First-principles data

1. bixbyite In2O3 (Ia-3), Ga on In's site next to a vacancy of O, charge +2, on the In site with 6 O at 2.13 to 2.23 Å, atom: In with 5 O at 2.10 to 2.16 Å, 2.4 Å from the defect: r²SCAN QTAIM atomic charge of In in the ground state 1.87 e, Δq_Bader(In) relative to the pristine bulk -0.07 e
2. InGaZnO4 (P2/m, #10), vacancy-Al pair (Vac_In–Al_Ga), Ga and Zn ordered in rows, charge -3, on the In site with 6 O at 2.15 to 2.21 Å, atom: In with 6 O at 2.06 to 2.34 Å, 3.2 Å from the defect: r²SCAN QTAIM atomic charge of In in the ground state 1.93 e, Δq_Bader(In) relative to the pristine bulk -0.01 e
3. zinc-blende InP (F-43m, #216), substitutional O on the P site, charge +1, atom: In with 1 O at 2.34 Å and 3 P at 2.57 Å, 2.3 Å from the defect: r²SCAN QTAIM atomic charge of In in the ground state 0.95 e, Δq_Bader(In) relative to the pristine bulk 0.13 e